PBE+D3(BJ) predicts that Hg6 S2 Se1 Te3 (P31m, no. 157) has a formation energy of -0.17 eV/atom.
SevenNet-0 (machine-learned potential) gives TiSiO4 (F-43m) (started as I-4) a volume of 20.9 Å³/atom.
PET-OMat-S (machine-learned potential) gives Hf2 N5 Ti3 (I4/mmm, no. 139) (ε_[001] = +2.4%, uniaxial) a volume of 10.7 Å³/atom.
PBE predicts that In1 La2 O6 Sc1 (R3, no. 146) (remark: doubtful: it includes the strain energy of another functional's geometry) has a formation energy of -2.93 eV/atom.